Computed values

With MS2, we obtain for Si7C (Amm2) (-3.6% biaxial strain in the (001) plane) a calculated energy band gap of 0.00 eV.
With HSE06@PBE, we obtain for rhombohedral Ba$_{2}$LaSbO$_{6}$ (#148) a calculated energy band gap of 5.92 eV.
With LDA, we obtain for L12 Ni3Fe (Pm-3m) (+0.5% uniaxial strain along [001]) a calculated energy band gap of 0.00 eV.
Calculations on coesite (silica) with HSE06@PBE yield a calculated energy band gap of 7.58 eV. In the lab, SiO2 (amorphous, fused silica) shows a band gap of 9.0 eV (298 K).
With LDA, we obtain for Ni6GeSi5 (Pmm2) a calculated energy band gap of 0.00 eV.
With revPBE, we obtain for cesium silver antimony chloride double perovskite ((001) plane strained biaxially by +1.5%) a calculated energy band gap of 1.18 eV.
With TPSS, we obtain for InAlSb2 (P-4m2) (-0.75% biaxial strain in the (001) plane) a calculated energy band gap of 0.59 eV.
With LDA, we obtain for cubic K2TeCl6 (Fm-3m) a calculated energy band gap of 2.31 eV.
Calculations on wurtzite AlP (P63mc) with HSE03 yield a calculated energy band gap of 2.50 eV. Measurements on AlP (F-43m) find a band gap of 2.45 eV (300 K).
Calculations on monoclinic Al$_{4}$PN$_{3}$ (#8) with HSE03 yield a calculated energy band gap of 1.03 eV.
With PBEsol, we obtain for rock-salt CdS (Fm-3m) (remark: doubtful: the gap is so narrow that the bands may be crossed or inverted) a calculated energy band gap of 0.12 eV. Experimentally, CdS (P63mc) has a band gap of 2.42 eV (bulk).
Calculations on tetragonal Ca$_{2}$CuBiO$_{4}$ (#123) with PBE yield a calculated energy band gap of 0.00 eV.
With HSE03, we obtain for anatase (titanium dioxide) (at 12 GPa) a calculated energy band gap of 3.25 eV. Experiment gives TiO2 (anatase, I41/amd) at ambient pressure a band gap of 3.2 eV.
Calculations on orthorhombic Sr$_{2}$BiTaO$_{6}$ (#38) ((010) plane strained biaxially by +2%) with LAK yield a calculated energy band gap of 1.26 eV.
With LDA, we obtain for Ga5AlN5P (Cm) a calculated energy band gap of 0.00 eV.
With PBE0@PBE, we obtain for MgSnO2 (P4mm) a calculated energy band gap of 3.17 eV.